Simulation summary

Q: What does GAM give for the (11-20) surface of MgSc2N (P63/mmc) (6.4 Å film) (remark: doubtful: it includes the strain energy of another functional's geometry)?
A: The surface energy γ is 1.47 J/m².